Calculations on Al2RhRu (space group P4/mmm) with r2SCAN yield a states at the Fermi level per eV per atom of its element (Ru 4d) of 0.76, a states at the Fermi level per eV per atom of its element (Rh 4d) of 0.31 and a states at the Fermi level per eV per atom of its element (Al 3p) of 0.13.
With r2SCAN, we obtain for GaSbO4 (space group Cmmm) an elastic constant (C11) of 549 GPa, an elastic constant (C12) of 22.4 GPa, an elastic constant (C13) of 124 GPa, an elastic constant (C22) of 308 GPa, an elastic constant (C23) of 172 GPa and an elastic constant (C33) of 481 GPa.
With r2SCAN, we obtain for Ga2Ni5Mg (space group I4/mmm) a unscreened plasma energy of free electrons of 5.00 eV, a least unscreened plasma energy over polarisations of 4.11 eV, a lowest plasmon of 16.11 eV, a plasmonic quality −ε1/ε2 at 633 nm of 0.35, a sunlight absorbed by an opaque piece of 39 % and a daylight through a 10 nm film of 32 %.
With r2SCAN, we obtain for Pd3Ca (space group Pm-3m) a mean Bader charge (Ca) of 1.34 e and a mean Bader charge (Pd) of -0.45 e.
Calculations on C16H20ClNO2 (space group P-1) with r2SCAN+rVV10 yield an energy of formation of -0.19 eV per atom.
With r2SCAN+U, we obtain for Ga4Mn2O9 (space group C2/c) a mean Bader basin volume (Mn) of 7.9 Å³, a mean Bader basin volume (Ga) of 7.1 Å³ and a mean Bader basin volume (O) of 11.5 Å³.
Calculations on NiFr2I5 (space group I4mm) with HSE06 yield a calculated band gap of 0.43 eV.
With r2SCAN, we obtain for Pt3Pd3Mo (space group P63/m) an absorption of a small sphere in water (400 to 700 nm) of 9.9 μm²/μm³ and an absorption of a small sphere in water (700 to 1350 nm) of 2.6 μm²/μm³.